Computed values

| formula | system | method | nearest-neighbour Ta–Si distance, charge state +2 [angstrom] | nearest-neighbour Ta–Si distance, charge state 0 [angstrom] | nearest-neighbour Ta–Si distance, charge state -1 [angstrom] |
|---|---|---|---|---|---|
| Si | interstitial tantalum | r2SCAN meta-GGA | 2.48 | 2.41 | 2.41 |